Simulation summary

crystal, case, functional, remark, ⁷¹Ga quadrupolar coupling constant C_Q [MHz]
InGaZnO4 in the amorphous state, "Ga atom (bonded to 4 O at 1.83 to 1.85 Å), undefected host, quenched structure no. 6", HSE06 on r²SCAN geometries, such values missed their lab check; a learned potential made the glass, 12.9